DFT results

r2SCAN with HSE06 band edges run on α-quartz O₂Si (P3₂21, #154), hydrogen atom occupying an oxygen lattice site (H_{O}) (remark: the host's gap may be too narrow; the carriers probably lie mostly on the host's atoms; this method missed its lab check) finished: transition level above valence band (+1/0) = 4.92 eV, transition level below conduction band (+1/0) = 2.88 eV, transition level above valence band (0/-1) = 5.36 eV, transition level below conduction band (0/-1) = 2.43 eV